Compound; Symmetry; Functional; Result
Rh2GeP; Pmc21, No. 26; DFT-r2SCAN; "electron occupation of the 4d subshell per rhodium atom 8.3; DOS-weighted average of E − EF over occupied Rh 4d states -3.36 eV; electron occupation of the 4s subshell per germanium atom 1.4; DOS-weighted average of E − EF over occupied Ge 4s states -9.43 eV; electron occupation of the 4p subshell per germanium atom 2.6; DOS-weighted average of E − EF over occupied Ge 4p states -4.26 eV"
MoSe4Cl; P-1, No. 2; r²SCAN+rVV10 shifted to the HSE06 gap; "n∞ 2.99; electronic dielectric constant 8.92; index of refraction at 589 nm 3.49; static electronic birefringence 0.455; birefringence at 589 nm 0.745; threshold energy for direct absorption of 1 per micrometer 2.20 eV"